{"compound": "CGe2Y4", "space_group": "#64", "method": "r2SCAN", "sunlight absorbed by an opaque piece [%]": 56, "daylight through a 10 nm film [%]": 30, "width of hyperbolic range [eV]": 0.00, "mean interband ε2 from 800 to 2500 nm": 18}
{"compound": "HfSe", "space_group": "P-6m2", "method": "r2SCAN", "sunlight absorbed by an opaque piece [%]": 53, "daylight through a 10 nm film [%]": 26, "width of hyperbolic range [eV]": 0.00, "mean interband ε2 from 800 to 2500 nm": 16}
{"compound": "Au4LaSb", "space_group": "#216", "method": "r2SCAN", "sunlight absorbed by an opaque piece [%]": 40, "daylight through a 10 nm film [%]": 15, "mean interband ε2 from 800 to 2500 nm": 41}
{"compound": "AuBaSi3Sr", "space_group": "#69", "method": "r2SCAN", "sunlight absorbed by an opaque piece [%]": 58, "daylight through a 10 nm film [%]": 28, "width of hyperbolic range [eV]": 0.00, "mean interband ε2 from 800 to 2500 nm": 15}
{"compound": "BrCaEuP", "space_group": "#160", "method": "r2SCAN+rVV10", "sunlight absorbed by an opaque piece [%]": 79, "daylight through a 10 nm film [%]": 72, "width of hyperbolic range [eV]": 0.00, "mean interband ε2 from 800 to 2500 nm": 3.3}
{"compound": "Ba2Pd6InAs", "space_group": "R-3m", "method": "r2SCAN", "sunlight absorbed by an opaque piece [%]": 48, "daylight through a 10 nm film [%]": 28, "width of hyperbolic range [eV]": 0.00, "mean interband ε2 from 800 to 2500 nm": 29}